DFT results

[r2SCAN] c-silicon, complex formed by substitutional tin and substitutional boron, in the q = -1 charge state (remark: such values missed their lab check; one k-point can split like atoms by about 0.3 eV; the frozen core may make Si's shifts 10 to 20% too large): initial-state Si 2p core-level binding-energy shift relative to the perfect crystal, averaged over 3 atoms 2.6 Å from the defect center = -0.36 eV, initial-state Si 2p core-level binding-energy shift relative to the perfect crystal, averaged over 3 atoms 3.2 Å from the defect center = -0.43 eV, initial-state Si 2p core-level binding-energy shift relative to the perfect crystal, averaged over 5 atoms 3.9 Å from the defect center = -0.28 eV, initial-state Si 2p core-level binding-energy shift relative to the perfect crystal, averaged over 3 atoms 4.6 Å from the defect center = -0.36 eV